Calculated properties

At the r2SCAN level, KRb2Nb3O9 (P3m1) shows a largest normal-mode wavenumber at the simulation cell's Brillouin-zone center of 864.0 cm⁻¹ and an enthalpy of mixing ΔH_mix from the R3m end members KNbO3 and RbNbO3 of 2.388 meV/atom.

Experimentally, unstrained ZnSe (wurtzite, P63mc) has a band gap of 2.83 eV. At the HSE06 level, wurtzite zinc selenide (biaxially strained by +2% in the (11-20) plane) shows a calculated bandgap energy of 2.21 eV.

At the r2SCAN level, GaAl3BAs5 (R3m) (+0.75% biaxial strain in the (0001) plane) shows a calculated Eg^dir of 0.482 eV.

At the r2SCAN level, Al1 B1 In4 Ir4 (No. 12) shows a density of states within about 0.4 eV of the Fermi energy of 0.326 states/eV per atom and a largest normal-mode wavenumber at the simulation cell's Brillouin-zone center of 660.0 cm⁻¹.

At the SevenNet-l3i5 (machine-learned potential) level, AlGaSb2O8 (P2) shows a cell volume per atom of 10.6 Å^3/atom.

At the r2SCAN level, post-perovskite magnesium metasilicate (+1.12% [010]/[100] shear strain) shows a min. optical phonon freq. at Γ (imag. as negative) of 206.1 cm⁻¹.

At the rMS-RPBEl level, O6 Sr2 Ti1 Zr1 (No. 12) (biaxially strained by -0.8% in the (001) plane) shows a cell volume per atom of 13.2 Å^3/atom.

At the PBEsol level, In1 N1 Y3 (No. 221) shows a bulk modulus of 94 GPa.

According to r2SCAN, Ge1 Si1 Ti1 (No. 12) has a mean distance d_avg of the 10 nearest atoms from the Ti site of 2.736 Å.

According to TASK, BeCd3Te4 (P-43m) has a calculated bandgap energy of 2.46 eV.

At the B1WC level, Ag1 Sc1 Te2 (No. 160) shows a calculated Eg^dir of 1.899 eV.

At the r2SCAN level, As3 La4 Pt4 Sb1 (No. 44) shows a density of states within about 0.4 eV of the Fermi energy of 0.341 states/eV per atom and a largest normal-mode wavenumber at the simulation cell's Brillouin-zone center of 223.5 cm⁻¹.

According to PET-MAD-S 1.6+D3(BJ) (machine-learned potential), N4 W1 Y2 (No. 70) has a bulk modulus of 146 GPa.

According to r2SCAN, Au3 Br6 Cs1 K2 (No. 12) has a calculated bandgap energy of 3.60 eV.

According to DD-RSH-CAM, Sr2HfS4 (Pbam) has a calculated bandgap energy of 2.92 eV.

According to PBEsol, 9R perovskite barium metasilicate (under biaxial strain of +2.4% in the (11-20) plane, other dimensions fixed) has a strain-induced change in total energy of 14.99 meV/atom and an average in-plane stress (σxx + σyy)/2 (tensile > 0) of 8.050 GPa.

At the LAK level, Al5 Zn1 (No. 187) shows a cell volume per atom of 15.8 Å^3/atom.

According to PBEsol+SOC, Ag1 Cl6 Cs1 Fr1 Ga1 (No. 216) (remark: without LO-TO splitting) has an ω_max(Γ) of 270 cm⁻¹.

At the r2SCAN level, PtBiTe (Pmn21) (+1.6% uniaxial strain along [001]) shows a d_max from Pt to its first coordination shell of 2.808 Å and a strain averaged over the two transverse directions of -0.540 %.

According to PET-OMat-S (machine-learned potential), ordered Sn0.5Ge0.25Si0.25 (No. 25) has a min. optical phonon freq. at Γ (imag. as negative) of 58.03 cm⁻¹.

According to r2SCAN, NiAs-type scandium monotelluride (No. 194) (+3% strain along the [11-20] axis, no transverse cell relaxation) has a mean nearest-neighbor separation of 2.966 Å, a shortest bond length from Te to its first coordination sphere of 2.966 Å and a d_max from Te to its first coordination shell of 2.985 Å.

At the PET-MAD-S 1.6 (machine-learned potential) level, ordered AlW0.5Mo0.5 (No. 99) (remark: without LO-TO splitting) shows an ω_max(Γ) of 346 cm⁻¹.

At the HISS level, Ti3Zn2Ga (P4/mmm) shows a calculated bandgap energy of 0.00 eV.

According to optB86b-vdW, In3 N2 P1 Sc6 (No. 12) has a density of states within about 0.4 eV of the Fermi energy of 0.470 states/eV per atom.